Relaxed structures from a DFT study of Pd on Hf's site in HfZrO4 (P21)

They can include metastable forms and reference structures, such as a clean host or a free molecule. Learned potentials proposed many of the starting structures, and made any amorphous part.

A periodic cell (Hf15O64PdZr16, charge -2), relaxed in r2SCAN:
96
Lattice="-0.0046 0 10.5321 10.0993 0 5.2652 -0.0023 10.1551 5.266" pbc="T T T"
O 2.158 0.745 1.913
Zr 1.134 2.574 2.421
Zr 3.86 0.03 2.77
O 2.924 3.155 3.275
O 0.223 1.322 3.903
O 5.236 1.271 3.852
O 0.209 6.423 3.896
O 0.219 3.895 4.061
O 2.874 0.703 4.557
O 7.873 0.756 4.578
O 2.981 5.571 4.553
Hf 3.855 2.55 5.071
Hf 6.208 0.014 5.44
Hf 1.168 0.051 5.429
Hf 1.233 5.197 5.49
O 2.169 3.237 5.914
O 2.08 7.448 5.908
O 7.244 3.275 5.967
O 4.825 1.28 6.456
O 4.854 6.31 6.48
O 9.65 1.46 6.681
O 4.87 3.796 6.677
O 2.126 0.697 7.201
O 7.123 0.662 7.226
O 7.21 5.802 7.193
O 2.019 5.471 7.391
Zr 6.244 2.536 7.734
Zr 1.165 2.616 7.723
Zr 1.167 7.592 7.731
Zr 6.235 7.632 7.727
Zr 3.84 0.013 8.085
Zr 8.94 0.074 8.054
Zr 3.867 5.037 8.094
Zr 8.937 5.148 8.094
O 2.891 8.312 8.548
O 2.93 3.168 8.609
O 7.939 3.304 8.61
O 7.97 8.326 8.602
O 0.009 1.46 8.977
O 5.223 1.278 9.133
O 5.242 6.355 9.124
O 0.174 6.41 9.174
O 5.233 3.812 9.347
O 0.198 3.894 9.339
O 0.184 8.949 9.322
O 5.25 8.892 9.302
O 2.899 0.697 9.838
O 7.892 0.783 9.811
O 7.914 5.857 9.845
O 2.868 5.835 9.86
Hf 3.879 7.629 10.348
Hf 3.836 2.505 10.376
Hf 8.964 2.609 10.356
Hf 8.997 7.715 10.359
Hf 6.216 0.014 10.674
Hf 1.157 5.145 10.718
Hf 6.246 5.088 10.695
O 2.198 3.342 11.221
O 7.259 3.288 11.226
O 2.191 8.363 11.211
O 7.272 8.377 11.225
O 4.865 1.26 11.732
O 9.898 1.315 11.689
O 4.855 6.355 11.709
O 9.803 6.387 11.795
O 4.887 3.791 11.927
O 9.888 3.857 11.911
O 4.85 8.882 11.908
O 10.002 8.947 11.905
O 7.203 0.712 12.444
O 2.143 5.819 12.483
O 7.167 5.776 12.474
Zr 6.249 2.551 13.005
Zr 6.234 7.646 12.987
Zr 1.17 7.701 13.004
Zr 8.941 0.066 13.33
Zr 3.857 5.043 13.284
Zr 8.905 5.121 13.344
O 7.965 8.318 13.848
O 7.903 3.318 13.889
O 2.925 8.27 13.879
O 5.232 6.348 14.381
O 5.25 3.804 14.592
O 5.278 8.891 14.564
O 0.256 8.982 14.556
O 7.893 5.856 15.119
Hf 8.957 2.535 15.627
Hf 3.876 7.51 15.594
Hf 8.922 7.674 15.621
Hf 6.233 5.053 15.968
Pd 1.369 9.974 16.085
O 7.227 8.377 16.493
O 9.893 6.431 17.026
O 9.931 3.92 17.186
O 4.795 8.858 17.153
O 9.901 8.945 17.174

A periodic cell (Hf15O64PdZr16, charge -2, atomic moments summing to 1.9 μB), relaxed in r2SCAN with forces of up to 0.11 eV/Å left:
96
Lattice="-0.0046 0 10.5321 10.0993 0 5.2652 -0.0023 10.1551 5.266" pbc="T T T"
O 2.219 0.801 1.98
Zr 1.163 2.547 2.428
Zr 3.869 0.033 2.788
O 2.895 3.24 3.338
O 0.218 1.287 3.888
O 5.236 1.283 3.864
O 0.2 6.358 3.88
O 0.192 3.832 4.066
O 2.881 0.726 4.597
O 7.87 0.74 4.572
O 2.891 5.742 4.576
Hf 3.865 2.548 5.091
Hf 1.173 0.024 5.423
Hf 6.21 0.005 5.442
Hf 1.183 5.088 5.45
O 2.185 3.26 5.948
O 7.249 3.27 5.96
O 2.196 8.016 5.973
O 4.839 1.286 6.473
O 4.86 6.339 6.463
O 9.747 1.383 6.607
O 4.868 3.811 6.674
O 2.129 0.693 7.197
O 7.155 0.666 7.209
O 2.11 5.687 7.248
O 7.201 5.78 7.196
Zr 6.24 2.543 7.729
Zr 1.166 2.55 7.748
Zr 1.167 7.619 7.727
Zr 6.223 7.633 7.727
Zr 8.943 0.043 8.035
Zr 3.849 0.028 8.093
Zr 3.862 5.077 8.073
Zr 8.923 5.107 8.075
O 2.902 3.244 8.599
O 7.947 3.255 8.601
O 2.88 8.347 8.602
O 7.924 8.309 8.603
O 0.032 1.391 9.011
O 5.284 1.285 9.133
O 0.17 6.376 9.148
O 5.229 6.357 9.126
O 5.239 3.82 9.338
O 0.203 3.857 9.341
O 0.191 8.916 9.313
O 5.247 8.894 9.316
O 7.916 0.745 9.825
O 2.948 0.773 9.789
O 2.848 5.84 9.837
O 7.903 5.816 9.836
Hf 3.849 2.518 10.359
Hf 8.941 2.552 10.358
Hf 3.87 7.637 10.357
Hf 8.954 7.655 10.355
Hf 6.227 0.021 10.687
Hf 1.16 5.122 10.716
Hf 6.224 5.083 10.701
O 2.212 3.337 11.23
O 7.256 3.282 11.225
O 7.231 8.343 11.212
O 2.181 8.353 11.223
O 4.881 1.286 11.73
O 9.906 1.282 11.696
O 9.879 6.332 11.737
O 4.845 6.354 11.718
O 9.904 3.809 11.938
O 9.851 8.836 11.949
O 4.848 8.887 11.913
O 4.887 3.816 11.951
O 7.206 0.714 12.447
O 2.143 5.805 12.473
O 7.194 5.785 12.459
Zr 6.239 2.555 13.006
Zr 6.232 7.643 12.979
Zr 1.161 7.677 13.011
Zr 8.93 0.021 13.333
Zr 3.848 5.073 13.319
Zr 8.911 5.096 13.337
O 7.914 3.297 13.884
O 2.918 8.295 13.863
O 7.933 8.314 13.873
O 5.238 6.345 14.381
O 0.162 8.884 14.514
O 5.238 3.814 14.606
O 5.266 8.899 14.575
O 7.898 5.831 15.112
Hf 8.955 2.517 15.631
Hf 3.905 7.587 15.597
Hf 8.918 7.652 15.615
Hf 6.233 5.062 15.967
Pd 1.314 9.959 16.058
O 7.23 8.359 16.494
O 9.887 6.398 17.015
O 9.926 3.877 17.186
O 4.837 8.893 17.174
O 9.893 8.917 17.158

A periodic cell (Hf15O64PdZr16), relaxed in r2SCAN with forces of up to 0.14 eV/Å left:
96
Lattice="-0.0046 0 10.5321 10.0993 0 5.2652 -0.0023 10.1551 5.266" pbc="T T T"
O 2.137 0.63 1.973
Zr 1.166 2.544 2.431
O 2.889 3.212 3.312
O 0.148 1.293 3.808
O 5.23 1.278 3.869
O 0.189 6.392 3.875
O 0.201 3.837 4.05
O 2.844 0.747 4.542
O 7.852 0.76 4.547
O 2.866 5.788 4.566
Hf 3.862 2.546 5.097
Hf 1.18 0.01 5.422
Hf 6.214 0.026 5.442
Hf 1.171 5.098 5.435
O 2.19 3.297 5.938
O 2.211 8.206 5.944
O 7.238 3.272 5.964
O 9.98 1.267 6.361
O 4.838 1.277 6.468
O 4.878 6.336 6.46
O 4.863 3.811 6.677
O 2.142 0.716 7.185
O 7.216 0.741 7.18
O 2.157 5.774 7.2
O 7.217 5.79 7.182
Zr 6.215 2.55 7.737
Zr 1.158 2.562 7.719
Zr 6.256 7.613 7.732
Zr 1.211 7.592 7.793
Zr 8.9 0.029 8.062
Zr 3.873 5.069 8.077
Zr 8.923 5.102 8.068
Zr 3.912 10.151 8.075
O 2.877 3.241 8.615
O 7.923 3.274 8.605
O 2.915 8.316 8.612
O 7.981 8.303 8.611
O 5.158 1.257 9.136
O 5.236 6.345 9.126
O 0.178 6.371 9.15
O 5.223 3.799 9.342
O 0.188 3.863 9.331
O 0.196 8.904 9.349
O 5.264 8.89 9.332
O 7.859 0.769 9.802
O 2.835 5.837 9.831
O 7.905 5.829 9.832
O 2.773 0.687 9.903
Hf 8.921 2.565 10.344
Hf 3.824 2.516 10.377
Hf 3.886 7.618 10.375
Hf 8.936 7.644 10.364
Hf 6.207 0.018 10.702
Hf 1.161 5.094 10.709
Hf 6.225 5.072 10.694
O 2.195 3.313 11.239
O 7.243 3.284 11.229
O 2.212 8.368 11.238
O 7.275 8.395 11.247
O 9.905 1.271 11.631
O 4.834 1.27 11.746
O 4.856 6.349 11.724
O 9.898 6.376 11.753
O 4.863 3.808 11.934
O 9.894 3.83 11.921
O 4.865 8.893 11.944
O 9.963 8.894 11.961
O 7.195 0.735 12.437
O 7.204 5.804 12.44
O 2.147 5.802 12.463
Zr 6.224 2.561 13.004
Zr 1.196 7.644 13.02
Zr 6.237 7.63 12.993
Zr 8.907 0.034 13.308
Zr 3.852 5.071 13.319
Zr 8.907 5.109 13.332
Zr 3.804 10.146 13.356
O 7.887 3.329 13.887
O 2.919 8.293 13.876
O 7.969 8.339 13.86
O 10.079 1.429 14.186
O 5.234 6.338 14.375
O 5.214 3.813 14.603
O 5.275 8.877 14.595
O 0.214 8.992 14.684
O 7.888 5.863 15.098
Hf 8.934 2.53 15.582
Hf 3.937 7.582 15.605
Hf 8.928 7.637 15.646
Hf 6.24 5.053 15.958
Pd 1.236 9.937 16.21
O 7.263 8.391 16.508
O 9.898 6.361 17.009
O 9.89 3.804 17.196
O 4.868 8.874 17.196
O 9.937 8.896 17.227

A periodic cell (Hf15O64PdZr16, charge +2), relaxed in r2SCAN with forces of up to 0.38 eV/Å left:
96
Lattice="-0.0046 0 10.5321 10.0993 0 5.2652 -0.0023 10.1551 5.266" pbc="T T T"
Zr 1.136 2.638 2.455
O 2.883 3.239 3.308
O 0.201 1.277 3.778
O 5.289 1.28 3.881
O 0.177 6.38 3.859
O 0.209 3.837 4.027
O 2.821 0.761 4.424
O 2.843 5.827 4.532
O 7.901 0.742 4.56
Hf 3.868 2.555 5.072
Hf 1.198 0 5.434
Hf 6.27 0.014 5.423
Hf 1.174 5.098 5.43
Pd 1.024 9.816 5.743
O 2.211 3.301 5.942
O 2.102 8.146 5.931
O 7.24 3.247 5.962
O 9.943 1.229 6.42
O 4.849 1.253 6.415
O 4.861 6.33 6.44
O 4.865 3.786 6.668
O 2.192 0.738 7.24
O 7.167 0.693 7.206
O 2.158 5.751 7.199
O 7.207 5.787 7.16
Zr 6.232 2.537 7.721
Zr 1.17 2.574 7.72
Zr 6.261 7.596 7.698
Zr 1.209 7.533 7.819
Zr 3.883 5.057 8.045
Zr 8.911 5.105 8.04
Zr 8.872 0.03 8.112
Zr 4.038 10.139 8.124
O 7.948 3.245 8.58
O 7.967 8.28 8.591
O 2.888 8.384 8.589
O 2.882 3.224 8.677
O 0.031 1.396 8.936
O 4.987 1.257 9.149
O 5.227 6.348 9.105
O 0.159 6.356 9.154
O 5.274 3.822 9.32
O 0.203 3.854 9.323
O 5.274 8.891 9.3
O 0.187 8.905 9.382
O 7.831 0.799 9.799
O 7.9 5.788 9.803
O 2.821 5.867 9.794
Hf 8.926 2.569 10.347
Hf 3.88 7.597 10.34
Hf 3.92 2.672 10.428
Hf 8.873 7.564 10.369
O 2.651 0.793 10.647
Hf 6.192 0.018 10.697
Hf 1.163 5.106 10.696
Hf 6.233 5.098 10.693
O 7.253 3.291 11.226
O 7.235 8.348 11.222
O 2.226 3.387 11.284
O 2.267 8.411 11.263
O 9.926 1.258 11.621
O 9.897 6.326 11.748
O 4.848 6.355 11.715
O 4.871 1.311 11.763
O 4.885 3.839 11.918
O 9.899 3.807 11.905
O 4.896 8.865 11.898
O 9.824 8.785 12.018
O 2.352 0.733 12.1
O 7.199 0.726 12.442
O 7.212 5.798 12.433
O 2.159 5.854 12.442
Zr 6.259 2.573 12.996
Zr 1.207 7.631 13.033
Zr 6.263 7.603 13.003
Zr 3.919 10.086 13.179
Zr 8.91 0.03 13.307
Zr 3.846 5.093 13.312
Zr 8.915 5.087 13.326
O 7.915 3.304 13.894
O 7.96 8.339 13.876
O 2.863 8.429 13.935
O 5.206 6.353 14.372
O 5.212 3.818 14.581
O 5.268 8.888 14.558
O 0.099 8.954 14.748
O 7.869 5.86 15.081
Hf 8.954 2.515 15.572
Hf 3.905 7.596 15.594
Hf 8.915 7.624 15.651
Hf 6.234 5.042 15.946
O 7.256 8.409 16.498
O 9.896 6.357 17.002
O 9.892 3.804 17.175
O 4.841 8.881 17.16
O 9.971 8.888 17.264

A periodic cell (Hf15O64PdZr16, charge -4), relaxed in r2SCAN with forces of up to 0.20 eV/Å left:
96
Lattice="-0.0046 0 10.5321 10.0993 0 5.2652 -0.0023 10.1551 5.266" pbc="T T T"
Zr 1.14 2.642 2.412
O 2.849 3.325 3.386
O 5.222 1.282 3.837
O 0.26 1.317 3.854
O 0.186 6.364 3.9
O 0.169 3.868 4.087
O 2.861 0.699 4.527
O 7.858 0.75 4.575
O 2.93 5.688 4.587
Hf 3.848 2.538 5.061
Hf 1.159 0.041 5.403
Hf 6.192 0.001 5.427
Hf 1.195 5.126 5.473
O 2.005 7.666 5.819
O 2.177 3.243 5.947
O 7.237 3.266 5.954
O 4.824 1.28 6.453
O 4.824 6.32 6.481
O 9.775 1.421 6.614
O 4.857 3.8 6.693
O 2.131 0.702 7.151
O 7.16 0.672 7.187
O 7.171 5.761 7.208
O 2.065 5.601 7.306
Zr 6.226 2.537 7.735
Zr 1.14 7.641 7.669
Zr 6.216 7.617 7.749
Zr 1.181 2.558 7.754
Zr 8.976 0.058 7.984
Zr 3.812 10.11 7.989
Zr 3.836 0.045 8.113
Zr 3.844 5.065 8.11
Zr 8.902 5.135 8.1
O 2.892 3.261 8.622
O 7.935 3.264 8.6
O 2.911 8.24 8.589
O 7.876 8.329 8.626
O 0.003 1.434 8.986
O 5.311 1.268 9.107
O 5.228 6.347 9.153
O 0.138 6.415 9.159
O 0.175 8.948 9.289
O 5.221 8.896 9.315
O 5.205 3.806 9.385
O 0.185 3.889 9.357
O 2.889 0.87 9.684
O 7.949 0.755 9.809
O 7.874 5.82 9.844
O 2.837 5.857 9.86
Hf 3.764 2.481 10.43
Hf 8.947 2.562 10.361
Hf 3.854 7.639 10.369
Hf 8.965 7.686 10.364
Hf 6.27 0.003 10.658
Hf 6.205 5.071 10.719
Hf 1.128 5.197 10.718
O 7.271 3.295 11.225
O 2.198 3.502 11.221
O 7.179 8.328 11.2
O 2.155 8.362 11.21
O 4.975 1.258 11.66
O 9.915 1.297 11.676
O 4.821 6.342 11.729
O 9.827 6.297 11.755
O 4.827 8.89 11.912
O 4.888 3.793 11.999
O 9.906 3.802 11.953
O 9.699 8.778 11.967
O 7.247 0.708 12.434
O 2.51 1.274 12.374
O 7.17 5.789 12.48
O 2.109 5.854 12.5
Zr 6.242 2.518 13.003
Zr 1.128 7.721 13.039
Zr 6.21 7.653 12.982
Zr 3.823 5.083 13.322
Zr 8.901 5.096 13.345
Zr 8.957 0.019 13.353
O 7.896 3.303 13.884
O 2.914 8.292 13.856
O 7.871 8.346 13.906
O 5.22 6.363 14.399
O 0.119 8.877 14.477
O 5.227 3.812 14.62
O 5.234 8.907 14.581
O 7.878 5.837 15.124
Hf 8.957 2.515 15.631
Hf 3.861 7.576 15.611
Hf 8.909 7.681 15.601
Hf 6.21 5.059 15.973
O 7.239 8.341 16.511
Pd 2.028 9.701 16.612
O 9.844 6.445 17.047
O 9.879 8.95 17.128
O 9.89 3.932 17.182
O 4.895 8.844 17.181

A periodic cell (Hf15O64PdZr16, charge -3, atomic moments summing to 1 μB), relaxed in r2SCAN with forces of up to 0.10 eV/Å left:
96
Lattice="-0.0046 0 10.5321 10.0993 0 5.2652 -0.0023 10.1551 5.266" pbc="T T T"
O 2.237 0.879 2.014
Zr 1.158 2.586 2.431
Zr 3.853 0.034 2.76
O 2.928 3.205 3.311
O 0.239 1.32 3.907
O 5.242 1.277 3.854
O 0.199 6.387 3.891
O 0.217 3.883 4.071
O 2.9 0.698 4.603
O 7.876 0.749 4.58
O 2.986 5.583 4.559
Hf 3.864 2.551 5.076
Hf 1.176 0.047 5.427
Hf 6.208 0.005 5.438
Hf 1.231 5.187 5.489
O 2.18 3.234 5.928
O 2.026 7.427 5.869
O 7.258 3.279 5.956
O 4.843 1.287 6.467
O 4.833 6.316 6.48
O 9.689 1.445 6.671
O 4.877 3.802 6.673
O 2.126 0.688 7.21
O 7.147 0.658 7.211
O 7.196 5.79 7.199
O 2.024 5.484 7.387
Zr 6.259 2.541 7.722
Zr 1.175 2.596 7.735
Zr 1.14 7.6 7.703
Zr 6.213 7.636 7.727
Zr 8.964 0.061 8.037
Zr 3.857 0.039 8.105
Zr 3.866 5.049 8.091
Zr 8.931 5.131 8.089
O 2.877 8.313 8.537
O 2.941 3.189 8.602
O 7.957 3.281 8.605
O 7.909 8.324 8.61
O 0.028 1.436 8.993
O 5.312 1.296 9.13
O 5.235 6.361 9.13
O 0.164 6.408 9.166
O 5.245 3.827 9.341
O 0.21 3.885 9.342
O 0.189 8.947 9.312
O 5.235 8.894 9.308
O 2.998 0.768 9.8
O 7.926 0.757 9.822
O 7.904 5.836 9.84
O 2.865 5.841 9.859
Hf 3.868 7.64 10.347
Hf 3.856 2.514 10.368
Hf 8.973 2.588 10.362
Hf 8.981 7.693 10.356
Hf 6.234 0.017 10.67
Hf 1.16 5.149 10.721
Hf 6.238 5.09 10.704
O 7.269 3.287 11.222
O 2.224 3.373 11.226
O 2.175 8.353 11.207
O 7.24 8.351 11.217
O 4.896 1.27 11.725
O 9.911 1.306 11.7
O 4.844 6.36 11.712
O 9.795 6.338 11.782
O 4.905 3.8 11.942
O 9.901 3.832 11.923
O 4.844 8.887 11.906
O 9.886 8.86 11.944
O 7.213 0.702 12.444
O 2.135 5.816 12.489
O 7.163 5.774 12.482
Zr 6.258 2.543 13.005
Zr 1.145 7.705 13.012
Zr 6.224 7.652 12.986
Zr 8.952 0.042 13.345
Zr 3.856 5.053 13.292
Zr 8.906 5.105 13.342
O 7.922 3.298 13.881
O 2.917 8.274 13.87
O 7.933 8.321 13.871
O 5.228 6.362 14.392
O 0.167 8.905 14.491
O 5.266 3.809 14.594
O 5.262 8.904 14.565
O 7.894 5.843 15.12
Hf 8.975 2.519 15.633
Hf 3.849 7.533 15.595
Hf 8.918 7.677 15.613
Hf 6.227 5.063 15.969
Pd 1.49 9.913 16.142
O 7.217 8.359 16.492
O 9.882 6.429 17.027
O 4.794 8.862 17.149
O 9.883 8.943 17.145
O 9.931 3.918 17.18

A periodic cell (Hf15O64PdZr16, charge -1, atomic moments summing to 0.9 μB), relaxed in r2SCAN with forces of up to 0.15 eV/Å left:
96
Lattice="-0.0046 0 10.5321 10.0993 0 5.2652 -0.0023 10.1551 5.266" pbc="T T T"
O 2.139 0.676 1.907
Zr 1.135 2.544 2.422
Zr 3.879 0.01 2.79
O 2.894 3.194 3.309
O 0.203 1.295 3.893
O 5.231 1.273 3.862
O 0.208 6.391 3.886
O 0.198 3.846 4.057
O 2.858 0.724 4.547
O 7.871 0.745 4.571
O 2.899 5.727 4.576
Hf 3.857 2.544 5.087
Hf 1.168 0.027 5.428
Hf 6.212 0.015 5.441
Hf 1.183 5.106 5.451
O 2.178 3.27 5.938
O 7.241 3.263 5.969
O 2.218 7.985 5.979
O 4.825 1.275 6.462
O 4.877 6.33 6.469
O 9.721 1.393 6.618
O 4.867 3.803 6.678
O 2.136 0.702 7.191
O 7.142 0.67 7.221
O 7.216 5.79 7.191
O 2.117 5.687 7.253
Zr 6.228 2.534 7.738
Zr 1.158 2.565 7.739
Zr 6.25 7.627 7.729
Zr 1.194 7.61 7.76
Zr 8.93 0.058 8.056
Zr 3.871 5.063 8.079
Zr 8.93 5.121 8.08
O 2.896 3.217 8.612
O 7.931 3.277 8.608
O 2.907 8.32 8.606
O 7.987 8.308 8.601
O 0.03 1.408 9.003
O 5.192 1.269 9.138
O 5.244 6.348 9.126
O 0.184 6.376 9.16
O 5.23 3.802 9.348
O 0.196 3.863 9.336
O 0.197 8.918 9.322
O 5.265 8.889 9.312
O 2.855 0.678 9.849
O 7.883 0.772 9.815
O 2.859 5.824 9.844
O 7.915 5.835 9.845
Hf 3.836 2.516 10.377
Hf 8.934 2.571 10.357
Hf 3.888 7.622 10.363
Hf 8.972 7.671 10.36
Hf 6.215 0.018 10.693
Hf 1.161 5.115 10.712
Hf 6.234 5.078 10.698
O 2.184 3.301 11.227
O 7.247 3.279 11.231
O 2.203 8.36 11.225
O 7.268 8.365 11.223
O 4.849 1.27 11.739
O 9.896 1.29 11.693
O 4.859 6.347 11.722
O 9.88 6.374 11.76
O 4.868 3.804 11.935
O 9.898 3.832 11.927
O 4.862 8.882 11.917
O 9.972 8.927 11.901
O 7.199 0.716 12.448
O 2.15 5.798 12.47
O 7.197 5.78 12.456
Zr 6.234 2.555 13.008
Zr 6.245 7.633 12.984
Zr 1.19 7.665 13.003
Zr 8.927 0.045 13.328
Zr 3.854 5.062 13.319
Zr 8.911 5.107 13.345
Zr 3.833 10.15 13.342
O 7.977 8.309 13.844
O 7.901 3.306 13.891
O 2.935 8.275 13.867
O 5.248 6.332 14.379
O 5.228 3.806 14.604
O 5.29 8.887 14.573
O 0.253 8.961 14.587
O 7.901 5.843 15.116
Hf 8.949 2.526 15.626
Hf 3.938 7.568 15.598
Hf 8.93 7.651 15.626
Hf 6.239 5.051 15.967
Pd 1.319 9.93 16.08
O 7.247 8.375 16.495
O 9.901 6.399 17.017
O 9.92 3.881 17.19
O 4.851 8.878 17.178
O 9.919 8.92 17.19

A periodic cell (Hf15O64PdZr16, charge +1, atomic moments summing to 0.9 μB), relaxed in r2SCAN with forces of up to 0.20 eV/Å left:
96
Lattice="-0.0046 0 10.5321 10.0993 0 5.2652 -0.0023 10.1551 5.266" pbc="T T T"
O 2.129 0.62 1.986
Zr 1.169 2.547 2.445
O 2.891 3.221 3.313
O 0.137 1.289 3.804
O 5.228 1.273 3.856
O 0.193 6.393 3.875
O 0.202 3.835 4.048
O 7.861 0.765 4.541
O 2.834 0.75 4.553
O 2.861 5.801 4.561
Hf 3.864 2.549 5.091
Hf 1.173 0.003 5.429
Hf 6.233 0.02 5.425
Hf 1.17 5.1 5.433
O 2.197 3.305 5.945
O 2.202 8.229 5.949
O 7.237 3.265 5.967
O 4.847 1.264 6.448
O 9.982 1.261 6.352
O 4.878 6.328 6.461
O 4.864 3.796 6.681
O 2.157 0.726 7.228
O 7.211 0.735 7.181
O 2.159 5.778 7.199
O 7.223 5.796 7.179
Zr 6.223 2.54 7.735
Zr 1.142 2.585 7.707
Zr 6.258 7.609 7.732
Zr 1.208 7.58 7.812
Zr 8.886 0.023 8.078
Zr 3.874 5.067 8.064
Zr 8.927 5.1 8.062
Zr 3.911 10.137 8.092
O 2.876 3.207 8.635
O 7.92 3.28 8.603
O 2.911 8.311 8.619
O 7.981 8.313 8.608
O 5.088 1.252 9.134
O 5.234 6.339 9.119
O 0.182 6.368 9.159
O 5.241 3.812 9.335
O 0.191 3.863 9.325
O 5.263 8.883 9.333
O 0.194 8.903 9.362
O 7.838 0.779 9.796
O 2.841 5.819 9.828
O 7.909 5.836 9.826
O 2.639 0.701 9.918
Hf 8.916 2.568 10.34
Hf 3.882 2.608 10.396
Hf 3.884 7.6 10.369
Hf 8.935 7.637 10.357
Hf 6.205 0.011 10.703
Hf 1.165 5.088 10.713
Hf 6.243 5.082 10.693
O 2.203 3.307 11.246
O 7.237 3.284 11.229
O 2.232 8.381 11.254
O 7.29 8.395 11.251
O 9.912 1.274 11.63
O 4.786 1.254 11.719
O 4.864 6.346 11.725
O 9.903 6.385 11.756
O 4.865 3.81 11.93
O 9.886 3.838 11.911
O 4.888 8.877 11.93
O 9.973 8.896 11.971
O 7.179 0.739 12.436
O 7.21 5.805 12.441
O 2.155 5.809 12.46
Zr 6.233 2.564 13.006
Zr 1.204 7.643 13.023
Zr 6.253 7.618 12.995
Zr 8.902 0.041 13.304
Zr 3.853 5.078 13.325
Zr 8.912 5.113 13.333
Zr 3.86 10.11 13.261
O 7.887 3.331 13.886
O 2.922 8.322 13.888
O 7.975 8.337 13.868
O 10.086 1.429 14.183
O 5.235 6.343 14.381
O 5.217 3.814 14.6
O 5.268 8.883 14.59
O 0.21 8.995 14.682
O 7.89 5.86 15.098
Hf 8.931 2.533 15.572
Hf 3.941 7.571 15.603
Hf 8.928 7.629 15.656
Hf 6.246 5.046 15.963
Pd 1.211 9.939 16.22
O 7.262 8.396 16.508
O 9.906 6.357 17.014
O 9.894 3.792 17.194
O 4.86 8.869 17.193
O 9.943 8.893 17.237

A periodic cell (Hf15O64PdZr16, charge +2), relaxed in r2SCAN with forces of up to 0.22 eV/Å left:
96
Lattice="-0.0046 0 10.5321 10.0993 0 5.2652 -0.0023 10.1551 5.266" pbc="T T T"
O 2.116 0.628 1.927
Zr 1.197 2.523 2.46
Zr 3.889 0.002 2.81
O 2.919 3.226 3.3
O 5.265 1.269 3.834
O 0.152 1.27 3.885
O 0.18 6.375 3.857
O 0.216 3.822 4.038
O 2.836 0.767 4.508
Hf 3.904 2.533 5.065
Hf 6.292 0.015 5.392
Hf 1.171 5.127 5.394
Hf 1.176 0.025 5.453
Pd 1.028 9.872 5.779
O 2.249 3.353 5.909
O 2.146 8.202 5.949
O 7.272 3.279 5.987
O 9.88 1.225 6.449
O 4.915 1.261 6.388
O 4.858 6.344 6.459
O 4.893 3.791 6.684
O 2.25 0.861 7.093
O 7.196 0.698 7.196
O 2.163 5.747 7.186
O 7.225 5.815 7.17
Zr 1.266 2.682 7.625
Zr 6.22 2.51 7.749
Zr 6.237 7.627 7.724
Zr 1.224 7.536 7.837
Zr 8.918 5.081 8.047
Zr 8.881 0.008 8.135
Zr 3.9 5.1 8.052
O 7.938 3.25 8.596
O 2.907 8.336 8.622
O 7.953 8.323 8.601
O 2.901 3.313 8.653
O 0.548 1.271 9.068
O 4.899 1.264 9.104
O 0.165 6.321 9.148
O 5.25 6.356 9.131
O 0.192 3.8 9.315
O 5.288 3.822 9.337
O 5.263 8.902 9.311
O 0.182 8.875 9.439
O 1.842 0.844 9.678
O 7.787 0.816 9.807
O 7.914 5.803 9.815
O 2.832 5.869 9.809
Hf 8.929 2.57 10.354
Hf 3.923 2.686 10.4
Hf 3.898 7.623 10.358
Hf 8.9 7.572 10.401
Hf 1.183 5.069 10.695
Hf 6.249 5.104 10.707
O 7.263 3.297 11.246
O 7.271 8.379 11.237
O 2.226 3.324 11.261
O 2.295 8.46 11.302
O 4.79 1.278 11.686
O 9.906 6.333 11.746
O 4.864 6.361 11.736
O 9.884 1.286 11.767
O 4.888 3.825 11.915
O 9.925 3.835 11.881
O 4.922 8.89 11.894
O 9.894 8.777 12.126
O 2.183 5.833 12.429
O 7.224 5.807 12.446
O 7.177 0.674 12.465
Zr 6.263 2.541 12.991
Zr 1.221 7.602 13.033
Zr 6.255 7.625 13.012
Zr 3.847 10.089 13.144
Zr 3.873 5.087 13.322
Zr 8.916 5.072 13.322
O 7.968 3.215 13.875
O 7.945 8.326 13.907
O 2.874 8.409 13.921
O 5.235 6.354 14.395
O 5.26 3.812 14.588
O 5.254 8.899 14.561
O 0.085 8.948 14.779
O 2.847 5.847 15.046
O 8 0.78 15.074
O 7.892 5.806 15.09
Hf 3.905 7.609 15.602
Hf 8.929 2.578 15.665
Hf 8.913 7.587 15.661
Hf 6.224 5.072 15.972
Hf 6.182 10.142 15.974
O 7.255 8.392 16.505
O 9.922 6.336 17
O 9.927 3.78 17.198
O 4.831 8.878 17.173
O 9.983 8.88 17.295
Zr 8.914 10.128 18.602
